Cp adsorbed on Rh(111) precovered with 4.0 CO per nm², 1.01 nm² surface supercell / rev-vdW-DF2 / shortest interfacial C–Rh bond, adsorbate C to surface Rh 2.12 Å / longest carbon-carbon bond length in the adsorbate 1.48 Å